crystal  case  theory  remark  result
amorphous SiO2 with 4.1 F per nm²  Mo atom (in C8H24MoN4; bonded to 4 N, and to 2 O of the surface) of reacted Mo(NMe2)4 (inserted into a surface Si-O bond), coverage 0.69 per nm²  PBEsol ΔSCF on r2SCAN+rVV10 geometries  not checked against measurements; one small patch, and a learned potential made the glass; the surface is metastable, as it has a lower form; other products may be lower; less sure for a transition metal in a compound  core-level Mo 3d5/2 binding-energy shift (relative to Mo bonded to 4 N in gaseous Mo(NMe2)4) 0.58 eV
bare Nb(110)  Mo atom (in Cl4Mo; bonded to 4 Cl, and to 4 Nb of the surface) of the adsorbed product of the step MoCl5 → MoCl4* + Cl*, coverage 0.81 per nm²  r2SCAN ΔSCF on r2SCAN+rVV10 geometries  not checked against measurements; the product may have lower forms; less sure for a transition metal in a compound  Mo 3d5/2 core-level shift vs. Mo bonded to 6 C in gaseous molybdenum hexacarbonyl (adsorbate-free surface work function added) -2.89 eV; initial-state part of the Mo 3d5/2 shift (relative to Mo bonded to 6 C in gaseous hexacarbonylmolybdenum, after adding the adsorbate-free surface's work function) 0.18 eV; final-state (screening) part of the Mo 3d5/2 shift (relative to Mo bonded to 6 C in gaseous hexacarbonylmolybdenum, after adding the adsorbate-free surface's work function) -3.07 eV
uncovered (0001) face of titanium  Mo atom (in Cl4Mo; bonded to 4 Cl, and to 3 Ti of the surface) of the adsorbed product of the step MoCl5 → MoCl4* + Cl*, 0.84 nm⁻² coverage  r2SCAN ΔSCF on r2SCAN+rVV10 geometries  not checked against measurements; the product may have lower forms; less sure for a transition metal in a compound  Mo 3d5/2 core-level shift vs. Mo bonded to 6 C in gaseous molybdenum hexacarbonyl (adsorbate-free surface work function added) -2.95 eV; initial-state part of the Mo 3d5/2 shift (relative to Mo bonded to 6 C in gaseous hexacarbonylmolybdenum, after adding the adsorbate-free surface's work function) 0.04 eV; final-state (screening) part of the Mo 3d5/2 shift (relative to Mo bonded to 6 C in gaseous hexacarbonylmolybdenum, after adding the adsorbate-free surface's work function) -2.99 eV
uncovered (110) face of copper  Mo atom (in ClMoO2; bonded to 2 O and Cl, and to 2 Cu of the surface) of the adsorbed product of the step MoO2Cl2 → MoO2Cl* + Cl*, 0.93 nm⁻² coverage  RPBE ΔSCF on r2SCAN+rVV10 geometries  not checked against measurements; not fully relaxed in its magnetic state; the product may have lower forms; less sure for a transition metal in a compound  EB(Mo 3d5/2) + Φ(adsorbate-free surface) − EB(Mo 3d5/2, Mo bonded to 2 O and 2 Cl in MoO2Cl2 gas) -5.96 eV